| Compound | Space group | Method | Remark | Result |
|---|---|---|---|---|
| SmBi(PO4)2 | P2_1 | DFT (r2SCAN) | - | static dielectric constant 21.2 |
| Ce3InN | Pm-3m | DFT (r2SCAN) | the magnetic order is undecided | magnetic moment 0.00 μB/atom |